compound  system  functional  remark  effective harmonic phonon energy of the q = -1 potential energy curve in the -1/-2 configuration coordinate diagram [meV]  lattice relaxation energy in charge state -2, starting from the relaxed structure of charge state -1 [eV]  Huang–Rhys S of the final charge state -2 after a vertical transition at the geometry of charge state -1  effective harmonic phonon energy of the q = -2 potential energy curve in the -1/-2 configuration coordinate diagram [meV]  0 K emission peak width (FWHM) for capture of a CBM electron by the -1 charge state [eV]
monoclinic HfO2  V_Hf defect, net spin 1 μB at charge -1 and 0 μB at charge -2, in a metastable form at charge -1  r2SCAN  one charge is never the lowest (negative U); such values missed their lab check  22  1.45  48  26  0.51